DFT (PBE) gives InAl3P4 in R3m a density of 2.995 g/cm³, a mean distance to the nearest neighbour of 2.399 Å, a lattice constant a of 3.969 Å, a lattice constant c of 38.97 Å and a mean distance from the P site to its 4 nearest neighbours of 2.434 Å.
DFT (PBE) gives TaCo in Pm3̄m, No. 221 (remark: not the ground state) a bulk modulus of 212 GPa.